Q: What does r2SCAN ΔSCF on r2SCAN+rVV10 geometries give for a surface Al atom (bonded to 3 O, and to F of the adsorbate; 0.7 Å above the adsorbate-free surface's top heavy atom) beside reacted NF3 (split into NO (with O from the slab, with no bond to the surface) and 3 × F (on Al)) on clean α-Al2O3(0001) (0.73 nm⁻² coverage) (remark: its lab check passed, but had no case like this; its calibration, in a metal, may not carry over; other products may be lower)?
A: The E_B(Al 2p3/2) (adsorbate-free surface E_vac = 0, calibrated to one experimental line) is 78.94 eV.

Task: estimate the r2SCAN ΔSCF on r2SCAN+rVV10 geometries result for a surface Al atom (bonded to 6 Ru and 3 Al, and to O of the adsorbate; 0.1 Å above the adsorbate-free surface's top heavy atom) beside reacted Si(OEt)4 (split into C6H15O3Si (on Al and Ru) and C2H5O (on Al and Ru)) on RuAl(110) (clean surface) (1.00 nm⁻² coverage) (remark: its lab check passed, but had no case like this; its calibration, in a metal, may not carry over; other products may be lower).
Answer: Al 2p3/2 binding energy (referenced to the Fermi level, calibrated to one measured line) 72.17 eV